First-principles data

* Hf<sub>3</sub>PtCu<sub>2</sub>Zn<sub>3</sub> [P-62m, hexagonal]: PBEsol (remark: without LO-TO splitting) ω<sub>max</sub>(Γ) 226 1/cm
* InB<sub>3</sub>N<sub>4</sub> [P3m1, trigonal]: HSE12s calculated minimum direct band gap 1.139 eV
* W<sub>2</sub>S<sub>3</sub>Te [P2/m, monoclinic], 2D sheet, layer count 1: rev-vdW-DF2 (remark: doubtful) ionisation energy 4.8 eV
* CaGa<sub>4</sub> (010) surface [C2/m, monoclinic], t<sub>film</sub> = 6.1 Å: r2SCAN calculated bandgap energy 0.0 eV
* Pb<sub>2</sub>CdSe<sub>2</sub>Te [P-3m1, trigonal]: PBEsol (remark: without LO-TO splitting) ω<sub>max</sub>(Γ) 146 1/cm
* Au3Ag2In2 [C2/m], (001) surface, 13.2 Å film: SOGGA near-Fermi-level density of states (DOS, window half-width ≈ 0.2 eV) 0.307 states/eV per atom
* Sr<sub>2</sub>FeNbO<sub>6</sub> [P2<sub>1</sub>/c, monoclinic]: r2SCAN (remark: not the ground state) E<sub>form</sub> -2.9 eV/atom
* Y<sub>8</sub>SnSb<sub>3</sub>Te<sub>4</sub> [R-3m, rhombohedral], V<sub>Y</sub>[0] defect (next to 3 Sb and 3 Te), 32 atoms per supercell: mBEEF near-Fermi-level density of states (DOS, window half-width ≈ 0.4 eV) 0.241 states/eV per atom